First-principles data

## cubic Rb₂LiTlF₆ (Fm-3m)
r²SCAN results
E_f: -2.69 eV/atom

## cubic U₄Ru₇As₆ (Im-3m)
r²SCAN results
E_f: -0.72 eV/atom

## hexagonal Lu₂HfN₃Cl (P-6m2)
r2SCAN+rVV10 results
E_f: -2.15 eV/atom

## defect chalcopyrite ZnGa₂Se₄
r2SCANh results
E_f: -0.81 eV/atom

## orthorhombic KMnGeO₄ (Pnma)
r2SCAN+U+rVV10 results
E_f: -1.91 eV/atom

## tetragonal K₂Hg₆S₇ (P-42₁m)
HSEsol results
E_f: -0.49 eV/atom

## rhombohedral Fe₃RhF₁₂ (R-3c)
r2SCAN+U results
E_f: -2.42 eV/atom

## Cs4CaNi3F12 (R-3m)
r²SCAN results
E_f: -2.89 eV/atom

## hexagonal ErIr₃B₂ (P6/mmm)
PBE results
E_f: -0.68 eV/atom

## orthorhombic Fr₃NiCl₅ (Cmcm)
r2SCAN+U results
E_f: -1.81 eV/atom

## trigonal Hf₂AsON (P3m1)
r2SCANh results
E_f: -2.16 eV/atom

## monoclinic Co₂Ga₂O₅ (C2/m)
r2SCAN+U results
E_f: -1.76 eV/atom

## rhombohedral NaBO₂ (R-3c)
r²SCAN results
E_f: -2.44 eV/atom
measured: formation enthalpy -2.531 eV/atom (298 K)

## cubic Cs₂MgFe(CN)₆ (Fm-3m)
r²SCAN results
E_f: -0.41 eV/atom

## monoclinic VBrCl (Pc)
r2SCAN+rVV10 results
E_f: -1.46 eV/atom

## ZrSiS (P4/nmm)
PBE results
E_f: -1.23 eV/atom

## D03-type V₃Ga
r²SCAN results
E_f: -0.28 eV/atom

## orthorhombic DyBO₃ (Ama2)
r2SCAN+rVV10 results
E_f: -3.36 eV/atom

## cubic Ta₄Co₂N (Fd-3m)
r²SCAN results
E_f: -0.59 eV/atom

## YSc (P-6m2)
PBE results
E_f: 0.05 eV/atom

## WAs2Te2 (P3m1)
r2SCAN+D4 results
E_f: -0.05 eV/atom

## tetragonal Li₂YBS₄ (I-42m)
r²SCAN results
E_f: -1.45 eV/atom

## α-NaFeO₂ (R-3m)
r2SCAN+U+rVV10 results
E_f: -1.80 eV/atom
measured: formation enthalpy -698 kJ/mol (trigonal, 298 K)

## monoclinic Li₂BaZnSbAs (C2/m)
PBE results
E_f: -0.74 eV/atom

## SrMnCu2As2 (P4/nmm)
r²SCAN results
E_f: -0.50 eV/atom

## HfVF6 (Fm-3m)
r²SCAN results
E_f: -3.69 eV/atom

## tetragonal Li₇AsF₄ (I4/mmm)
r²SCAN results
E_f: -2.29 eV/atom

## monoclinic BrClO₄ (P2₁)
r2SCAN+D4 results
E_f: 0.18 eV/atom

## TiVNiBe (F-43m)
r²SCAN results
E_f: -0.21 eV/atom

## PbBrCl (P-62m)
r2SCAN+rVV10 results
E_f: -1.26 eV/atom

## NiTcF6 (P42nm)
r²SCAN results
E_f: -2.36 eV/atom

## monoclinic Cs₂Ag₃F₆ (C2/m)
r2SCAN+rVV10 results
E_f: -1.90 eV/atom